Simulation summary

Cs2TaNiSe4 in C2/c by r2SCAN+rVV10 shifted to the HSE06 gap => n(0) 2.13, ion-clamped dielectric constant 4.52, refractive index at 589 nm 2.24, optical birefringence (λ → ∞) 0.235, 589 nm birefringence 0.298, direct-transition absorption onset at α = 1 × 10⁴ cm⁻¹ 2.44 eV
CuAlCr4Te8 in F-43m by r2SCAN+rVV10 shifted to the HSE06 gap => n(0) 3.60, ion-clamped dielectric constant 13.0, refractive index at 589 nm 3.86, direct-transition absorption onset at α = 1 × 10⁴ cm⁻¹ 1.11 eV, calculated blueshift of the absorption onset from the bandgap 0.39 eV, direct-transition absorption onset at α = 10 × 10⁴ cm⁻¹ 1.57 eV
C12H7Br2N in P21 by r2SCAN+rVV10 shifted to the HSE06 gap => n(0) 1.95, ion-clamped dielectric constant 3.82, refractive index at 589 nm 2.04, optical birefringence (λ → ∞) 0.545, 589 nm birefringence 0.652, νd 14
Cs2RbPO4 in Imm2 by r2SCAN shifted to the HSE06 gap => n(0) 1.62, ion-clamped dielectric constant 2.62, refractive index at 589 nm 1.63, optical birefringence (λ → ∞) 0.012, 589 nm birefringence 0.014, νd 57